Calculated properties

- Fe3O2Br5 [C2]: r2SCAN+U+rVV10 theoretical density 3.45 g/cm3, energy relative to competing phases 173 meV per atom
- Cu₂YBaO₅ [P4/mmm, no. 123]: DFT (r2SCAN) theoretical density 6.46 g/cm3, energy relative to competing phases 22 meV per atom, cohesive energy Ec 5.25 eV/atom, DOS(EF) 0.04 per eV per atom
- VNbO₄ [Pna2₁, no. 33]: r2SCAN+rVV10 theoretical density 5.31 g/cm3, cohesive energy Ec 6.70 eV/atom
- Ca₂SbN₃ [C2/m, no. 12]: DFT (r2SCAN) theoretical density 5.05 g/cm3, energy relative to competing phases 74 meV per atom, cohesive energy Ec 4.17 eV/atom
- NiCu₆S₇ [P3m1, no. 156]: DFT (r2SCAN) theoretical density 4.67 g/cm3, energy relative to competing phases 28 meV per atom, cohesive energy Ec 3.77 eV/atom, DOS(EF) 0.63 per eV per atom
- double perovskite Ca2MnReO6 [P21/c]: r2SCAN+U theoretical density 5.83 g/cm3, energy relative to competing phases -34 meV per atom
- NiFeSiO4 [Imma]: DFT (r2SCAN) theoretical density 5.10 g/cm3, cohesive energy Ec 5.60 eV/atom, DOS(EF) 0.25 per eV per atom
- NiAs-type nickel(II) telluride: DFT-PBEsol theoretical density 8.75 g/cm3, DOS(EF) 0.65 per eV per atom; vs measured: density = 8.5 g/cm³ (NiAs type, X-ray density, X-ray powder diffraction)
- V₂Li₃O₅ [C2/m, no. 12]: r2SCAN+U theoretical density 3.95 g/cm3, energy relative to competing phases 29 meV per atom
- Ta₅Na₂S₁₂ [P31m, no. 157]: DFT (r2SCAN) theoretical density 5.17 g/cm3, cohesive energy Ec 5.23 eV/atom, DOS(EF) 0.50 per eV per atom
- ReLaLiO₅ [C2/c, no. 15]: DFT (r2SCAN) theoretical density 6.59 g/cm3, energy relative to competing phases 55 meV per atom, cohesive energy Ec 5.92 eV/atom
- Ti4FeP [I422]: DFT (r2SCAN) theoretical density 5.21 g/cm3, energy relative to competing phases 125 meV per atom, cohesive energy Ec 5.03 eV/atom, DOS(EF) 0.93 per eV per atom
- Be4TiN4 [P63mc]: DFT-PBE theoretical density 3.31 g/cm3, cohesive energy Ec 5.69 eV/atom
- Cr₃P₃N₈ [R3̄m, no. 166]: DFT-PBE theoretical density 4.94 g/cm3, energy relative to competing phases 64 meV per atom, cohesive energy Ec 4.95 eV/atom, DOS(EF) 0.02 per eV per atom
- CuScS2 [R-3m]: r2SCAN+rVV10 theoretical density 3.34 g/cm3, energy relative to competing phases 121 meV per atom, cohesive energy Ec 5.01 eV/atom
- K2LaNpO6 [I4/m]: DFT (r2SCAN) theoretical density 5.48 g/cm3, energy relative to competing phases 23 meV per atom, cohesive energy Ec 5.53 eV/atom
- NaSi2BO6 [C2]: DFT (r2SCAN) theoretical density 2.60 g/cm3, energy relative to competing phases 23 meV per atom, cohesive energy Ec 6.15 eV/atom
- NbW2Ni3B3 [Amm2]: DFT-PBE theoretical density 11.55 g/cm3, energy relative to competing phases 89 meV per atom, cohesive energy Ec 6.68 eV/atom, DOS(EF) 0.69 per eV per atom
- AgLi₃Ge [R3m, no. 160]: r2SCAN+rVV10 theoretical density 4.40 g/cm3, cohesive energy Ec 2.71 eV/atom, DOS(EF) 0.22 per eV per atom
- Co₇Fe₈Mn₂B₂ [Cmmm, no. 65]: DFT-PBE theoretical density 7.98 g/cm3, energy relative to competing phases 27 meV per atom, cohesive energy Ec 5.12 eV/atom, DOS(EF) 0.66 per eV per atom
- BiEuLi [Pnma, no. 62]: r2SCAN+rVV10 theoretical density 7.52 g/cm3, energy relative to competing phases -87 meV per atom, cohesive energy Ec 3.16 eV/atom, DOS(EF) 0.11 per eV per atom
- RhLi₇ [P4/mmm, no. 123]: DFT (r2SCAN) theoretical density 1.91 g/cm3, energy relative to competing phases 36 meV per atom, cohesive energy Ec 2.07 eV/atom, DOS(EF) 0.30 per eV per atom
- IrTaSi [Pnma, no. 62]: DFT (r2SCAN) theoretical density 15.14 g/cm3, energy relative to competing phases -172 meV per atom, cohesive energy Ec 7.46 eV/atom, DOS(EF) 0.17 per eV per atom
- TaTlSe₃ [Cmc2₁, no. 36]: HSEsol theoretical density 7.85 g/cm3